Crystal  Space group  Functional  Result
B5N2P2As  Cm  r2SCAN  length of lattice vector a 15.52 Å; b-axis length 3.007 Å; length of lattice vector c 4.250 Å; D_calc 3.810 g/cm3; mean nearest-neighbor separation 1.727 Å; lattice angle β of the conventional cell 105.8 degrees
CuCa2SrBa  P4/mmm  r2SCAN  length of lattice vector a 5.904 Å; length of lattice vector c 6.068 Å; D_calc 2.894 g/cm3; mean nearest-neighbor separation 3.213 Å